DFT results

Compound & Symmetry & Theory & Energy of formation [eV per atom] \\
\hline
MgHfN2 & I41/amd & r²SCAN & -1.68 \\
monoclinic C8H5MnO3 & P2_1/c & r²SCAN+rVV10 & -0.33 \\
Cs3Ag2HgCl9 & P-3m1 & r²SCAN+rVV10 & -1.44 \\
tetragonal scandium palladium telluride (ScPd5Te) & P4/mmm & r²SCAN & -0.64 \\
TlBiSeCl2 & Cmcm & r²SCAN+rVV10 & -0.91 \\
CaMgPt2Ga2 & P-3m1 & r²SCAN & -0.89 \\
monoclinic C14H8I2N4 & P2_1/c & r²SCAN+rVV10 & 0.24 \\
V2MoRh9 & R3m & r²SCAN & -0.36 \\